LuGaTe3 (Cmc21), on the lattice of ScGaTe3 | r²SCAN+D3(BJ) (remark: without LO-TO splitting) | ω_max(Γ): 233 1/cm
Zr2Hf (P6/mmm), (0001) plane strained biaxially by -0.5% | rev-vdW-DF2 (remark: without LO-TO splitting) | ω_max(Γ): 170 1/cm
Au4SnSiBi4 (Pm), +1.5% biaxial strain in the (001) plane | PET-MAD-S 1.6 (machine-learned potential) (remark: without LO-TO splitting) | ω_max(Γ): 310 1/cm
SrBa3C8 (C2), strained +3.6% in shear between [100] and [010] | r²SCAN (remark: without LO-TO splitting) | ω_max(Γ): 1908 1/cm
Sn2CdAs2 (R-3m) | LDA (remark: without LO-TO splitting) | ω_max(Γ): 180 1/cm
ZnInScSe3 (Cmcm), (010) plane strained biaxially by -1% | r²SCAN (remark: without LO-TO splitting) | ω_max(Γ): 266 1/cm
AgPdSrBa (F-43m) | WC (remark: without LO-TO splitting) | ω_max(Γ): 120 1/cm
MgSc2CSn (P4/mmm) | PBEsol (remark: without LO-TO splitting) | ω_max(Γ): 601 1/cm